formula  symmetry  functional  average ħω_LO [meV]
Na2ZnS2  Ibam  r²SCAN  32
Ba4As2O  I4mm  r²SCAN+rVV10 and r²SCAN  21
GaAgSiS4  I-4  r²SCAN  36
ZnYSbO  P4/nmm  r²SCAN  31
Pt4TiZr2Sb4  I-42m  r²SCAN  25
Ag5PO4Se  P4/nmm  r²SCAN  24
CdZn3O4  P3m1  r²SCAN  63
Lu3Ga5O12  Ia-3d  r²SCAN  66
AuAgBaS2  Cmme  r²SCAN  20
CuYOSe  P4/nmm  r²SCAN  36
BaBr2F8  I-4  r²SCAN  34
CdMgS2  Cm  r²SCAN  41
Sc2GeSe4  Fd-3m  r²SCAN+rVV10 and r²SCAN  33
Y3Sb5O12  I-43m  r²SCAN  54
Cu2CaO4  I41/a  r²SCAN  49
Ca3SrSi2  Pmc21  r²SCAN  29